Simulation summary

| crystal | symmetry | theory | result | experimental value |
|---|---|---|---|---|
| RbBaZrNbO$_{6}$ | P4$_{2}$/mmc, No. 131 | hybrid DFT (HSE06) | calculated direct band gap 3.74 eV | - |
| CuBe$_{11}$Se$_{12}$ | Fdd2, No. 43 | r²SCANh | calculated direct band gap 0.71 eV; D$_{calc}$ 3.89 g/cc; decomposition energy ΔE$_{d}$ (compound minus competing phases) 336 meV/atom | - |
| Y$_{2}$Mo$_{3}$O$_{12}$ (yttrium molybdate) | C2/c, No. 15 | hybrid DFT (HSE06) | calculated direct band gap 4.73 eV; D$_{calc}$ 4.76 g/cc; decomposition energy ΔE$_{d}$ (compound minus competing phases) 57 meV/atom | Y2Mo3O12 (tetragonal, P-421m): density = 4.79 g/cm³ |
| Ca$_{2}$CuNbO$_{6}$ | P2$_{1}$/c, No. 14 | hybrid DFT (HSE06) | calculated direct band gap 2.44 eV | - |